RbBeVO4 (Pna21)
functional: r2SCAN meta-GGA
absolute value of eQV_zz/h at the beryllium nucleus: 0.088 MHz
max. NQR freq. (Be): 0.047 MHz
Vzz(V): 0.63 ×10²¹ V/m²
(Vxx − Vyy)/Vzz at the V site: 0.97
absolute value of eQV_zz/h at the vanadium nucleus: 0.797 MHz
max. NQR freq. (V): 0.154 MHz

BaPtBi2 (Cmmm)
functional: r2SCAN+rVV10
absolute value of eQV_zz/h at the bismuth nucleus: 511 MHz
max. NQR freq. (Bi): 84.4 MHz

calcium thiocyanate (C2/c)
functional: r2SCAN meta-GGA
absolute value of eQV_zz/h at the sulfur nucleus: 35.0 MHz
max. NQR freq. (S): 17.5 MHz

TiV2Al4 (I4/mmm)
functional: r2SCAN meta-GGA
absolute value of eQV_zz/h at the vanadium nucleus: 7.89 MHz
max. NQR freq. (V): 1.69 MHz
Vzz(Al): -2.91 ×10²¹ V/m²
(Vxx − Vyy)/Vzz at the Al site: 0.25
absolute value of eQV_zz/h at the aluminum nucleus: 10.3 MHz
max. NQR freq. (Al): 3.06 MHz

Ba2Au2BiSb (P-6m2)
functional: r2SCAN+rVV10
absolute value of eQV_zz/h at the bismuth nucleus: 590 MHz
max. NQR freq. (Bi): 98.3 MHz
Vzz(Sb): -29.2 ×10²¹ V/m²
(Vxx − Vyy)/Vzz at the Sb site: 0.00
absolute value of eQV_zz/h at the antimony nucleus: 383 MHz
max. NQR freq. (Sb): 115 MHz

lithium imide (Pnma)
functional: r2SCAN meta-GGA
absolute value of eQV_zz/h at the hydrogen nucleus: 0.255 MHz
max. NQR freq. (H): 0.196 MHz

C8H7CoNO5 (P-1)
functional: r2SCAN+rVV10
absolute value of eQV_zz/h at the cobalt nucleus: 94.7 MHz
max. NQR freq. (Co): 18.4 MHz

CuMnNbS4 (Imma)
functional: r2SCAN meta-GGA
absolute value of eQV_zz/h at the manganese nucleus: 16.2 MHz
max. NQR freq. (Mn): 4.69 MHz
Vzz(Nb): -3.57 ×10²¹ V/m²
(Vxx − Vyy)/Vzz at the Nb site: 0.90
absolute value of eQV_zz/h at the niobium nucleus: 27.6 MHz
max. NQR freq. (Nb): 4.29 MHz